At the DD-PBE0 on HSE06 geometries level, the O_N–Mn_Ga pair in wurtzite gallium nitride (charge 0, spin 5/2, about Cs symmetry, nucleus: O with 3 Ga at 1.97 to 1.98 Å and 1 Mn at 2.16 Å, part of the defect, 2.16 Å from the atom with the most spin) shows a ¹⁷O A_iso of -7.40 MHz, an axial component of the ¹⁷O hyperfine tensor, (A∥ − A_iso)/2 of -0.88 MHz, a ¹⁷O quadrupole coupling constant of 2.94 MHz and a ∫(ρ↑ − ρ↓) dV over the atom's Voronoi cell of 0.071 electrons.
At the hybrid DFT (HSE06) level, the N_O–Li_Mg pair in magnesium oxide [Fm-3m, #225] (charge +1, spin 1/2, about C1 symmetry, nucleus: O with 6 Mg at 2.09 to 2.16 Å, 2.77 Å from the atom with the most spin) (remark: this charge is never the stable one) shows a ¹⁷O A_iso of -2.05 MHz, an axial component of the ¹⁷O hyperfine tensor, (A∥ − A_iso)/2 of -3.44 MHz, a ∫(ρ↑ − ρ↓) dV over the atom's Voronoi cell of 0.018 electrons and a local p-channel spin population (PAW-sphere projection) of 0.015 electrons.
According to r2SCAN on HSE06 geometries, In_Hf in hafnium oxide [Pca21, #29] (charge -2, spin 1/2, about C1 symmetry, nucleus: O with 3 Hf at 2.10 to 2.17 Å and 1 In at 2.26 Å, 2.26 Å from the atom with the most spin) (remark: this charge is never the stable one; the electron may be partly the host's own; in a test radical the isotropic part was over 25% off the all-electron value) has a ¹⁷O A_iso of -81.5 MHz and an axial component of the ¹⁷O hyperfine tensor, (A∥ − A_iso)/2 of -5.03 MHz.
At the hybrid DFT (HSE06) level, Mg on Si's site next to interstitial Li in alpha-quartz SiO2 [P3221] (charge +1, spin 1, about C2 symmetry, nucleus: O with 2 Si at 1.60 to 1.63 Å, 2.5 Å from the atom with the most spin, mean of 2 alike) (remark: the ground state is unsure) shows a ¹⁷O A_iso of -5.08 MHz, an axial component of the ¹⁷O hyperfine tensor, (A∥ − A_iso)/2 of -5.95 MHz, a ¹⁷O quadrupole coupling constant of -4.73 MHz, a η_Q of 0.21, a ∫(ρ↑ − ρ↓) dV over the atom's Voronoi cell of 0.062 electrons and a l = 0 projected spin population in the atom's PAW sphere of 0.002 electrons.
At the r2SCAN on HSE06 geometries level, the Zn_Al–F_O pair in α-alumina (charge -1, spin 1/2, about C1 symmetry, nucleus: O with 4 Al at 1.85 to 2.02 Å, 3.1 Å from the atom with the most spin) (remark: this charge is never the stable one; in a test radical the isotropic part was over 25% off the all-electron value) shows a ¹⁷O A_iso of -114 MHz and an axial component of the ¹⁷O hyperfine tensor, (A∥ − A_iso)/2 of -6.60 MHz.
According to DD-PBE0 on HSE06 geometries, the N_O–Al_Zr pair in ordered Hf0.5Zr0.5O2 [Pc, #7] (polar orthorhombic phase, Hf and Zr in alternate (001) planes, charge +1, spin 1/2, on the O site with 1 Hf and 2 Zr at a mean 2.11 Å, about C1 symmetry, nucleus: O with 1 N at 1.41 Å, 1 Zr at 2.16 Å and 1 Hf at 2.26 Å, 1.41 Å from the atom with the most spin) has a ¹⁷O A_iso of -6.97 MHz, an axial component of the ¹⁷O hyperfine tensor, (A∥ − A_iso)/2 of -19.1 MHz, a ¹⁷O quadrupole coupling constant of -11.7 MHz and a ∫(ρ↑ − ρ↓) dV over the atom's Voronoi cell of 0.099 electrons.
At the r2SCAN on HSE06 geometries level, Co_Zr in monoclinic zirconia [P21/c, #14] (charge -1, spin 2, about C1 symmetry, nucleus: O with 3 Zr at 2.11 to 2.21 Å and 1 Co at 2.33 Å, 2.33 Å from the atom with the most spin) (remark: in a test radical the isotropic part was over 25% off the all-electron value) shows a ¹⁷O A_iso of -8.24 MHz and an axial component of the ¹⁷O hyperfine tensor, (A∥ − A_iso)/2 of -2.42 MHz.
According to hybrid DFT (HSE06), Tc on Ge's site in rutile GeO2 [P42/mnm] (charge +2, spin 1/2, about D2h symmetry, nucleus: O with 1 Tc at 1.88 Å and 2 Ge at 1.92 to 1.99 Å, 1.88 Å from the atom with the most spin, mean of 4 alike) has a ¹⁷O A_iso of 2.27 MHz, an axial component of the ¹⁷O hyperfine tensor, (A∥ − A_iso)/2 of -6.46 MHz, a ¹⁷O quadrupole coupling constant of 2.60 MHz, a η_Q of 0.31, a ∫(ρ↑ − ρ↓) dV over the atom's Voronoi cell of 0.019 electrons and a local p-channel spin population (PAW-sphere projection) of -0.004 electrons.
According to PBEsol on HSE06 geometries, the V_O–Li_Ga pair in β-gallium oxide (charge +1, spin 1/2, on the Ga site with 4 O at a mean 1.84 Å and the O site with 3 Ga at a mean 1.91 Å, about C1 symmetry, nucleus: O with 1 Li at 1.87 Å and 2 Ga at 1.89 to 2.03 Å, with the most spin) has a ¹⁷O A_iso of -27.8 MHz, an axial component of the ¹⁷O hyperfine tensor, (A∥ − A_iso)/2 of -90.5 MHz, a ¹⁷O quadrupole coupling constant of -7.26 MHz and a ∫(ρ↑ − ρ↓) dV over the atom's Voronoi cell of 0.597 electrons.
According to r2SCAN on HSE06 geometries, Ca on Y's site next to N on O's site in cubic Y2O3 [Ia-3] (charge -1, spin 1/2, on the Y site with 6 O at a mean 2.28 Å, about C1 symmetry, nucleus: O with 3 Y at 2.21 to 2.29 Å and 1 Ca at 2.38 Å, 3.1 Å from the atom with the most spin) (remark: in a test radical the isotropic part was over 25% off the all-electron value) has a ¹⁷O A_iso of -2.96 MHz and an axial component of the ¹⁷O hyperfine tensor, (A∥ − A_iso)/2 of -2.37 MHz.
At the PBEsol on HSE06 geometries level, Cu on Zn's site next to S on O's site in wurtzite ZnO [P63mc] (charge 0, spin 1/2, about Cs symmetry, nucleus: O with 1 Cu at 1.91 Å and 3 Zn at 1.96 to 1.98 Å, 1.91 Å from the atom with the most spin, mean of 2 alike) shows a ¹⁷O A_iso of -14.5 MHz, an axial component of the ¹⁷O hyperfine tensor, (A∥ − A_iso)/2 of -15.6 MHz, a ¹⁷O quadrupole coupling constant of 0.72 MHz and a ∫(ρ↑ − ρ↓) dV over the atom's Voronoi cell of 0.094 electrons.
At the hybrid DFT (HSE06) level, Al on Si's site next to interstitial H in ZrSiO4 [I41/amd] (charge -1, spin 1/2, about C1 symmetry, nucleus: O with 1 Si at 1.61 Å and 2 Zr at 2.21 to 2.22 Å, 2.22 Å from the atom with the most spin) (remark: this charge is never the stable one) shows a ¹⁷O A_iso of 6.21 MHz, an axial component of the ¹⁷O hyperfine tensor, (A∥ − A_iso)/2 of -1.48 MHz, a ∫(ρ↑ − ρ↓) dV over the atom's Voronoi cell of 0.034 electrons and a l = 0 projected spin population in the atom's PAW sphere of -0.001 electrons.